| Compound | System | Theory | Remark | Core-level C 1s binding energy (from the vacuum level of the adsorbate-free surface, calibrated to one measured line) [eV] |
|---|---|---|---|---|
| (2×1)-reconstructed Si(100) surface with each dimer atom capped by one H | C atom (in C2H6Ga; bonded to 3 H and Ga; one of 2 alike) of reacted GaMe3 (split into C2H6Ga (on Si) and CH3 (on Si)), coverage 0.85 per nm² | PBEsol ΔSCF on r2SCAN+rVV10 geometries | its lab check passed, but had no case like this; other products may be lower | 288.64 |